CsCu2H3 (Cmcm, No. 63); r²SCAN with spin–orbit coupling; valence spin splitting 0.00 meV; valence spin splitting coefficient α 0.00 eV Å; conduction spin splitting 0.00 meV; conduction spin splitting coefficient α 0.00 eV Å
Cu8Si (I4/mmm, No. 139); r2SCAN meta-GGA; reflectance (450 nm) 52 %; reflectance (550 nm) 67 %; reflectance (633 nm) 82 %; reflectance (650 nm) 84 %
C4H6MnO6 (P212121, No. 19); r²SCAN+U+rVV10; elastic constant (C44) 12.3 GPa; elastic constant (C55) 11.0 GPa; elastic constant (C66) 20.0 GPa
PbCd2Br6 (C2/m); r²SCAN+rVV10; nearest neighbours (Cd–Br) 2.77 Å; nearest neighbours (Pb–Br) 3.01 Å